Calculated properties

At the HISS level, ordered AgCl0.75Br0.25 in I-42m, tetragonal (+1.5% uniaxial strain parallel to [001]) shows a computed band gap of 3.22 eV.
At the N12-SX level, Au1 Cl3 Cs4 in Pm-3m, cubic shows a computed band gap of 3.68 eV.
According to DFT (r2SCAN), Sc4GeSe2S in P2/m has a density of states within about 0.2 eV of the Fermi level of 0.402 states/eV per atom.
At the PET-MAD-S 1.6+D3(BJ) (machine-learned potential) level, As1 In3 P2 in Cm, monoclinic shows a volume of 26.2 Å³/atom.